Relaxed structures from a DFT study of the gas-phase protolysis IrF6 + CH3C(O)OH → Ir(CH3C(O)O)F5 + HF

They can include metastable forms and fragments. Learned potentials proposed many of the starting structures.

A free molecule (2 C, 5 F, 3 H, 1 Ir and 2 O atoms, quartet), relaxed in ωB97X-D3(BJ):
13
pbc="F F F"
Ir -1.472 -0.268 1.11
C 1.983 0.047 -1.442
H 2.416 0.949 -1.892
H 2.711 -0.444 -0.78
H 1.675 -0.664 -2.222
C 0.766 0.365 -0.617
O 0.167 -0.579 -0.025
O 0.436 1.587 -0.586
F -0.335 0.017 2.527
F -2.98 -0.01 2.162
F -2.473 -0.501 -0.415
F -1.316 1.59 0.67
F -1.577 -2.091 1.508

A free molecule (2 C, 5 F, 3 H, 1 Ir and 2 O atoms, doublet), relaxed in ωB97X-D3(BJ):
13
pbc="F F F"
Ir -1.158 -1 0.491
C 1.186 1.589 -0.526
H 2.202 1.999 -0.486
H 0.615 2.044 -1.349
H 0.651 1.801 0.413
C 1.263 0.11 -0.73
O -0.04 -0.459 -0.902
O 2.194 -0.613 -0.814
F 0.182 -0.578 1.689
F -2.278 -1.501 1.87
F -2.447 -1.379 -0.756
F -1.819 0.736 0.675
F -0.551 -2.749 0.425

The products' complex (2 C, 6 F, 4 H, 1 Ir and 2 O atoms, quartet), relaxed in ωB97X-D3(BJ):
15
pbc="F F F"
Ir -1.813 0.024 0.769
F 1.788 -0.884 1.3
F -0.511 -0.259 2.164
F -3.137 0.253 2.041
F -2.064 -1.786 0.681
F -1.382 1.824 0.773
F -3.067 0.326 -0.587
C 1.803 -0.03 -1.671
H 2.186 -0.96 -1.225
H 2.605 0.716 -1.735
H 1.37 -0.225 -2.663
C 0.684 0.422 -0.775
O 0.92 1.543 -0.204
O -0.364 -0.241 -0.652
H 0.98 -0.722 1.781

The reactants' complex (2 C, 6 F, 4 H, 1 Ir and 2 O atoms, quartet), relaxed in ωB97X-D3(BJ):
15
pbc="F F F"
Ir -1.504 -0.263 1.34
F -2.972 -1.429 1.331
F -2.609 1.197 1.357
F -1.449 -0.364 3.185
F -0.341 -1.691 1.149
F -1.525 -0.171 -0.671
F 0.019 0.902 1.304
C 1.795 -0.357 -0.782
H 2.86 -0.531 -0.981
H 1.193 -1.231 -1.074
H 1.627 -0.146 0.286
C 1.28 0.837 -1.532
O 2.227 1.547 -2.037
O 0.094 1.177 -1.697
H -0.694 0.523 -1.178
